Simulation summary

Within PBE+D3(BJ), K4HF3 (space group P4/mmm) (remark: doubtful: it includes the strain energy of another functional's geometry) is found to have an energy of formation of -2.18 eV per atom.
Within DFT (PBEsol), tetragonal Pb₂ZrHfO₆ (space group P4/mmm) is found to have an energy of formation of -2.58 eV per atom.
Within TPSS, monoclinic Ga₅AlSb₆ (space group Cm) (remark: doubtful: it includes the strain energy of another functional's geometry) is found to have an energy of formation of -0.12 eV per atom.
orthorhombic ordered Sn₁.₅Ge₀.₅C (space group Imm2) was studied in PET-OMat-S (machine-learned potential), where its energy of formation equals 0.65 eV per atom.